First-principles data

PbCd2Zr4 (space group Cmmm) by r²SCAN → formation energy from the elements -0.18 eV/atom
Pr2O3 (space group C2/c) by r²SCAN → formation energy from the elements -3.48 eV/atom; vs experiment: Pr2O3 (phase not stated): formation enthalpy = -439.4 kcal/mol
AuCuCs2F8 (space group Immm) by r²SCAN → formation energy from the elements -2.06 eV/atom
LaSeI (space group R-3m) by r2SCAN+D3 → formation energy from the elements -2.08 eV/atom
NiScSi2 (space group Cmcm) by GGA-PBE → formation energy from the elements -0.68 eV/atom
RhO2H (space group Fdd2) by r²SCAN → formation energy from the elements -1.03 eV/atom
AuNaF4 (space group P4/mcc) by r²SCAN → formation energy from the elements -1.85 eV/atom
B1 InAs by GGA-PBE → formation energy from the elements -0.04 eV/atom; vs experiment: InAs (F-43m): formation enthalpy = -58.6 kJ/mol (298 K)
AgHgSI (space group Pmma) by GGA-PBE → formation energy from the elements -0.23 eV/atom
elpasolite AlKCs2F6 by r2SCAN0 → formation energy from the elements -3.53 eV/atom
Al3BN4 (space group I-42m) by r²SCAN → formation energy from the elements -1.36 eV/atom
MnCuP2O7 (space group C2) by r2SCAN+U → formation energy from the elements -2.16 eV/atom